compound  space group  case  functional  remark  result
orthorhombic ZrTi₂V₂N₅  Immm  -  WC  -  density of states within about 0.2 eV of the Fermi energy 0.601 states/eV per atom
trigonal CdZrCSe  P3m1  under uniaxial strain of -1% in the [0001] direction  DFT (r2SCAN)  -  strain energy per atom 0.451 meV per atom; uniaxial stress (+ tensile, − compressive) -0.641 GPa
monoclinic PdCu₅Sn₂  Pm  under uniaxial strain of +0.5% in the [100] direction  DFT-PBEsol  -  density of states within about 0.2 eV of the Fermi energy 0.302 states/eV per atom; strain energy per atom 0.157 meV per atom; uniaxial stress (+ tensile, − compressive) 0.534 GPa
orthorhombic ordered InSe₀.₅S₀.₅  Pmn2₁  -0.8% (001) biaxial strain  HSE06@PBE  -  calculated bandgap energy 1.77 eV
cubic ordered PbTe₀.₂₅Se₀.₇₅  Pm3̄m  under uniaxial strain of -1.2% in the [111] direction  DFT-PBEsol  without LO-TO splitting  highest Γ-point phonon frequency 107 cm^-1
TiMo2  I4/mmm  -  DFT-PBE  -  density of states within about 0.2 eV of the Fermi energy 0.803 states/eV per atom; VRH shear modulus G 86.91 GPa; Young's modulus E in the Hill approximation 227.0 GPa; elastic constant C11 380.4 GPa; elastic constant C12 98.20 GPa; elastic constant C13 119.7 GPa
TiSiO4  P2  -  HSEsol  -  calculated bandgap energy 5.49 eV
SnGeS2  P4/mmm  -  rSCAN  -  V/N 22.1 A^3/atom